According to r²SCAN+D4, Bi3SbSe6(10-2) [P2_1/m, no. 11] has an E_surf of 0.22 J m⁻².
At the r2SCAN level, Ca5Rh2Hg [I4/mcm] shows a magnetization M of 0.14 μB/atom.